Calculated properties

compound; symmetry; system; theory; result
Pd5Sn; C2/m; +1.5% (010) biaxial strain; r2SCAN; lowest zone-center optical phonon frequency (negative if imaginary) 98.44 1/cm
Tl2MoO2S2; C2/c; -; HSE12s; "isotropic aggregate VS 0.789 km/s; Debye temperature ΘD from the average sound velocity 89.42 K"